formula, theory, remark, result
I-42m Zr3GeO8(001) grown on F-43m BeSe(100), r²SCAN+rVV10 with HSE06 band edges, -, valence band step from BeSe to Zr3GeO8 -3.53 eV; conduction band step from BeSe to Zr3GeO8 -1.15 eV
C2/m Sb2AsS2(20-1) grown on I-4 Hg2GeSe4(001), r²SCAN+rVV10 with HSE06 band edges, -, valence band step from Hg2GeSe4 to Sb2AsS2 0.683 eV; conduction band step from Hg2GeSe4 to Sb2AsS2 0.169 eV
Pnma InSbS3(001) grown on P3_221 SiO2(10-10), r²SCAN+rVV10 with HSE06 band edges, -, valence band step from SiO2 to InSbS3 4.09 eV; conduction band step from SiO2 to InSbS3 -1.62 eV
Fm-3m Mg2Ge(111) grown on F-43m GaAs(110), r²SCAN+rVV10 with HSE06 band edges, -, valence band step from GaAs to Mg2Ge 0.436 eV; conduction band step from GaAs to Mg2Ge -0.449 eV
C2/c Ta2O5(100) on Pm-3m LaAlO3(110), r²SCAN+rVV10 with HSE06 band edges, -, valence band step from LaAlO3 to Ta2O5 -0.209 eV; conduction band step from LaAlO3 to Ta2O5 -0.391 eV
Fm-3m SrO(100) grown on I4_1/a SrMoO4(001), r²SCAN+rVV10 with HSE06 band edges, -, valence band step from SrMoO4 to SrO 1.68 eV; conduction band step from SrMoO4 to SrO 1.27 eV
Pnma BaI2(100) grown on P6_3/mmc WS2(0001), r²SCAN+rVV10 with HSE06 band edges, -, valence band step from WS2 to BaI2 -1.70 eV; conduction band step from WS2 to BaI2 0.696 eV
P4/nmm BiOI(001) grown on R-3c Al2O3(0001), r²SCAN+rVV10 with HSE06 band edges, -, valence band step from Al2O3 to BiOI -0.0869 eV; conduction band step from Al2O3 to BiOI -6.27 eV
I4_1/a ZrGeO4(112) grown on R-3m RbDyO2(0001), r²SCAN+rVV10 with HSE06 band edges, 4f levels left out, valence band step from RbDyO2 to ZrGeO4 -4.22 eV; conduction band step from RbDyO2 to ZrGeO4 -3.43 eV
Fm-3m SrTe(100) grown on Pm-3m SrZrO3(100), r²SCAN+rVV10 with HSE06 band edges, -, valence band step from SrZrO3 to SrTe 2.23 eV; conduction band step from SrZrO3 to SrTe -0.423 eV
Cmcm Sr3Sn2O7(100) grown on Pa-3 RuS2(100), r²SCAN+rVV10 with HSE06 band edges, -, valence band step from RuS2 to Sr3Sn2O7 -0.757 eV; conduction band step from RuS2 to Sr3Sn2O7 1.62 eV
P-3m1 Pr2O2S(0001) grown on P-3m1 ZrS2(0001), r²SCAN+rVV10 with HSE06 band edges, 4f levels left out, valence band step from ZrS2 to Pr2O2S 0.943 eV; conduction band step from ZrS2 to Pr2O2S 3.15 eV